Formula; Space group; Method; Net magnetic moment [μB/atom]
PtAu5In4; P3m1; DFT (PBE); 0.00
U5AlC3; R-3m; DFT (r2SCAN); 0.00